According to PBEsol on r2SCAN geometries, the intrinsic-type stacking fault on the (111) plane of germanium in Fd-3m has a planar fault energy of 70.3 mJ/m².